Calculated properties

Compound & Space group & Case & Functional & Residual resistivity [μΩ cm] & Residual resistivity per defect concentration [μΩ cm per % of sites] \\
\hline
cubic Mo & Im$\bar{3}$m & randomly distributed Zn_Mo substitutional defects, 3.0 per 100 lattice sites, atoms at rest, averaged over directions & PBEsol + Kubo-Greenwood & 18.9 & 6.3 \\